| crystal | space group | system | theory | remark | result |
|---|---|---|---|---|---|
| Al(CH3)Cl* on Al/Sc-terminated Al3Sc(111) | - | - | r2SCAN+rVV10//rev-vdW-DF2 | the same calculation in rev-vdW-DF2 missed its lab check | formation energy (against Al(s), CH4(g), HCl(g) and H2(g)) -1.75 eV |
| α-Al2O3 | R-3c | As on Al's site, charge +1, spin 1/2, about C3 symmetry, nucleus: Al with 6 O at 1.83 to 2.02 Å, 2.73 Å from the atom with the most spin | r2SCAN on HSE06 geometries | this charge is never the stable one | quadrupole coupling eQVzz/h of ²⁷Al 4.52 MHz; net spin on the atom (in its Voronoi cell) -0.001 electrons |
| gaseous MgClI | - | name: chloroiodomagnesium | binary-encounter-Bethe (BEB) theory on Hartree-Fock orbitals with an ωB97M-V threshold | not checked against measurements | total electron-impact ionization cross section at 10 eV 0.0367 Å²; total electron-impact ionization cross section at 12 eV 0.961 Å²; total electron-impact ionization cross section at 15 eV 3.19 Å²; total electron-impact ionization cross section at 20 eV 6.23 Å²; total electron-impact ionization cross section at 30 eV 9.43 Å²; total electron-impact ionization cross section at 50 eV 11.2 Å² |
| adsorbate-free wurtzite ZnO(10-10) | - | ligand transfer O* + Hhfac → O-H* + hfac*, which hands hfac to a top Zn atom (originally bonded to 3 O), 1.34 nm² surface cell | r2SCAN+rVV10 | not checked against measurements; a higher saddle may lie on the way; a lower path may exist; the saddle covers only a later part of the step; the saddle covers only part of the step; the saddle may be that of another motion | reverse barrier 0.23 eV |
| Si2H6 adsorbed on the Cp-precovered, Ni/Si-terminated NiSi(111) surface (1.9 Cp/nm²) | - | surface cell area 1.54 nm² | rev-vdW-DF2 | - | net Bader charge on the adsorbate -0.06 e; work function change on adsorption 0.10 eV; highest harmonic wavenumber of the adsorbate 2164 cm-1 |
| Ba-doped polar orthorhombic ZrO2 (Pca2₁) with Ba on 6.25% of cation sites and charge-compensating vacancies on 3.12% of O sites | - | one Zr30Ba2O62 quasi-random supercell as a single-domain (111) film, equibiaxial strain of +2%, Voigt axes set with 1 on the long axis and 3 on the polarization vector counted from the fluorite structure | r2SCAN | not checked against measurements; the polar phase is strongly distorted | piezoelectric constant d33,f of a clamped film (along its normal) 1.56 pm/V |
| the gas-phase reaction AlMe2(acac) → AlMe2 + acac | - | acac: acetylacetonato | ωB97M(2)//PBE0-D3(BJ) | not checked against measurements | bond dissociation enthalpy at 298 K 578.0 kJ/mol |
| amorphous InGaZnO4 (cooled at 270 K/ps) | - | O atom (bonded to 3 In and 1 Zn; 3.32 Å from the defect) at an O vacancy holding one H (charge +1; as H on metal; the missing O was bonded to 2 In and 2 Ga; nearest metals Ga at 1.8 Å, In at 2.1 Å, Ga at 2.3 Å, In at 2.5 Å and In at 3.6 Å) | HSE06 on r2SCAN geometries | such values missed their lab check; a learned potential made the glass; the sign means little, as η is near 1 | quadrupole coupling C_Q of ¹⁷O -1.93 MHz |
| reaction cyclo[CH(SiH3)CHCHCHCH]* → (Cp)* + SiH3* on Si/Ti-terminated C54-TiSi2(131) (axes a < b < c) | - | - | harmonic transition-state theory on RPBE//rev-vdW-DF2 | - | log10 of the forward rate constant in s⁻¹ (200 °C) 7.7; log10 of the forward rate constant in s⁻¹ (300 °C) 8.7; log10 of the forward rate constant in s⁻¹ (400 °C) 9.4; log10 of the backward rate constant in s⁻¹ (300 °C, per site at unit coverages) -5.0; log10 of the reaction probability per collision from the gas (300 °C) -4.8 |
| formation of RhCl(CO)* and CO* from RhCl(CO)2* on rhodium (111) precovered with CH3 at an areal density of 6.0 × 10¹⁴ cm⁻² | - | surface cell area 1.01 nm² | r2SCAN+rVV10//rev-vdW-DF2 | the same calculation in rev-vdW-DF2 missed its lab check on clean surfaces' barriers; the barrier may be too high, as the path starts above the reactants' lowest state; the layer rearranges into a higher form than its reference, and a lower one may exist; the search may have missed a lower arrangement of the layer; the slab's lower magnetic state isn't used | activation barrier from the adsorbed reactant 0.34 eV; energy of the transition state relative to the gas-phase reactant -3.24 eV; energy of the transition state less that on the clean surface, both relative to the gas 0.58 eV |
| gaseous WF5(NH2) | - | name: amidopentafluorotungsten | ωB97M-V//ωB97X-D3(BJ) | - | N 2p share of the orbital emptied by vertical ionization 75 %; F 2p share of the orbital emptied by vertical ionization 14 %; W 5d share of the orbital emptied by vertical ionization 10 %; root-mean-square radius of the orbital emptied by vertical ionization 1.4 Å |
| zinc blende AlN doped with 83.3% Ga on the cation sites | - | fully relaxed, single Ga40Al8N48 SQS | r2SCAN+rVV10 | - | mean Bader charge of Ga 1.65 e; mean Bader charge of Al 2.49 e; mean Bader charge of N -1.79 e |